Simulation summary

We ran HSE06 at r2SCAN's lattice on a defect pair of aluminum-site hafnium and oxygen-site carbon in α-aluminum oxide [R-3c] (charge state -1, C1 symmetry) and found that its mean distance from C to 2 Al neighbours (for the defect's C) is 1.861 Å. When Mo(H2O)(NH2)(ads) on β-Mo2N(001) (Mo/N-term.) is calculated with optB88-vdW//rev-vdW-DF2 (remark: the same calculation in rev-vdW-DF2 missed its lab check), the formation energy (against Mo(s), NH3(g), H2O(g) and H2(g)) is -0.66 eV. We ran RPBE//rev-vdW-DF2 on the dissociation of an adsorbed C6 chain into CCCCC* and C* on the Ir(211) surface (chain-C6: a chain of bare carbon atoms) (remark: a much lower path may exist) and found that its activation barrier from the adsorbed reactant is 0.86 eV. When the reaction O-H* + O-ZnMe* → (O)2Zn* + CH4 (later ligand exchange; following O-H* + ZnMe2 → O-ZnMe* + CH4; the grafted Zn is bonded to one O of the surface) on amorphous SiO2 with 4.1 OH per nm² (1.45 nm² cell) is calculated with transition-state theory on r2SCAN+rVV10 (remark: this method missed its lab check on barriers; may be largely strain; one patch of a glass that a learned potential made), the log10 of the rate constant of crossing the barrier in s⁻¹ (100 °C) is -2.9, the log10 of the rate constant of crossing the barrier in s⁻¹ (200 °C) is 0.2, the log10 of the rate constant of crossing the barrier in s⁻¹ (300 °C) is 2.3 and the log10 of the rate constant of crossing the barrier in s⁻¹ (400 °C) is 3.7. When a free-standing (001) film of 6 cation layers cut from antipolar orthorhombic (Pbca) HfO2 (indexed on a 10.0 × 5.2 × 5.0 Å cell, with 5 H2O taken up on each face per 52 Å² cell) is calculated with PBEsol on r2SCAN+rVV10 geometries (remark: not checked against measurements; some molecules are loosely bound and turn easily; sensitive to the arrangement of H), the magnitude of the difference between its faces' vacuum levels is 0.01 eV. We ran ωB97M-V//ωB97X-D3(BJ) on HOCH2CH2OH → HOCHCH2OH + H (gas phase) (parent molecule: ethylene glycol) (remark: not checked against measurements) and found that its bond dissociation energy at 0 K is 3.96 eV. We ran optB88-vdW//r2SCAN+rVV10 on tetrakis(dimethylamido)hafnium adsorbed on a full inhibitor layer of trimethoxy(propyl)silane (bound by Si(nPr)(OMe)3 + H* → SiC5H13O2* + CH4O; 1.8 per nm²), less one molecule per cell, on TiN(111) covered by a complete O layer continuing the N sublattice, with H on one third of the O atoms (A = 1.62 nm² per cell) (remark: not checked against measurements) and found that its molecular adsorption energy (negative if bound) is -1.30 eV. When an In atom (bonded to 6 O; to 5 O without the defect; 3.45 Å from the defect) at an O vacancy (charge +2; the missing O was bonded to 3 In; nearest metals In at 2.1 Å, In at 2.3 Å, In at 2.5 Å, In at 2.9 Å and In at 3.4 Å) in amorphous In-Ga-Zn-O (In:Ga:Zn = 10:1:1) is calculated with LAK on r2SCAN geometries (remark: such values missed their lab check, which had only other elements; a learned potential made the glass), the quadrupole coupling C_Q of ¹¹⁵In is -331 MHz. When the Σ59 (7-13)[11-2] symmetric tilt grain boundary in diamond-cubic Ge is calculated with DFT-r2SCAN (remark: not checked against measurements), the work of separation to the crystal's plain, relaxed faces is 1.72 J/m² and the work of cleaving the perfect crystal on the boundary's planes is 2.36 J/m². When polar orthorhombic HfO2 with Ti substituting for 12.5% of the cations ((001) layer strained biaxially by +2%, random alloy modelled by a single Hf28Ti4O64 SQS, no domain walls, long axis as 1 and polarization direction as 3, fluorite taken as the nonpolar reference) is calculated with r2SCAN+rVV10 (remark: not checked against measurements), the piezoelectric constant e33 is -3.13 C/m², the piezoelectric constant e31 is -5.89 C/m², the piezoelectric constant e32 is -3.28 C/m², the piezoelectric constant e15 is -0.87 C/m² and the piezoelectric constant e24 is 0.30 C/m². We ran PBE0-D3(BJ)//ωB97X-D3(BJ) on the gas-phase dissociation Ga(NEt2) → Ga + NEt2 (remark: not checked against measurements) and found that its bond dissociation energy at 0 K is 2.99 eV. We ran ωB97X-D3(BJ) on gaseous MoCl3(NCMe)2 (name: bis(acetonitrile)trichloromolybdenum) and found that its N-Mo-N angle is 180 degrees. We ran rev-vdW-DF2//r2SCAN+rVV10 on the reaction Si-H* + Hf(NMe2)4 → Si-NMe2* + HfH(NMe2)3 (Hf(NMe2)4 = tetrakis(dimethylamido)hafnium) at a full inhibitor layer of butylphosphonic acid (bound by BuPO3H2 + H* → PC4H10O3* + H2; 5.1 per nm²), less one molecule per cell, on silicon (100) surface, 2×1 dimer reconstruction, with one hydrogen atom on each dimer atom (A = 1.18 nm² per cell) (remark: not checked against measurements; a structure isn't fully relaxed; a surface atom is drawn up, over an unknown barrier; from a constrained structure, not a true saddle; other bonds change too) and found that its transition-state energy (relative to the separated reactants) is 3.55 eV and its activation barrier (from the adsorbed state) is 4.16 eV. We ran harmonic transition-state theory on RPBE//rev-vdW-DF2 on PH2* dissociation to PH* + H* on the CoSi(100) surface exposing both Co and Si and found that its log10 of the forward rate constant in s⁻¹ (200 °C) is 10.5, its log10 of the forward rate constant in s⁻¹ (300 °C) is 11.0, its log10 of the forward rate constant in s⁻¹ (400 °C) is 11.3 and its log10 of the backward rate constant in s⁻¹ (300 °C, per site at unit coverages) is 10.3. We ran ωB97M-V//ωB97X-D3(BJ) on the fragmentation pathway [InFI2]⁺ → InFI + [I]⁺ (gas phase) (remark: not checked against measurements) and found that its dissociation energy at 0 K is 3.04 eV. When Cl on O's site in amorphous InGaZnO4 (cooled at 3 K/ps) (at an O site originally bonded to Zn at 1.98 Å, In at 2.15 Å, In at 2.17 Å, In at 2.19 Å, Fermi level at the conduction band minimum, against ½Cl2 and ½O2) is calculated with DFT-r2SCAN (remark: a learned potential made the glass; not checked against measurements; one site in one model), the formation energy (charge +1) is 1.79 eV.